When a neutral O vacancy in SnSi4O(AsO4)6 (space group R-3) is calculated with r2SCAN meta-GGA, the change of the net moment by a vacancy is 0.00 μB.

When a neutral Se vacancy in CsSb2Se4 (space group P-1) is calculated with r2SCAN+rVV10, the change of the net moment by a vacancy is 0.00 μB.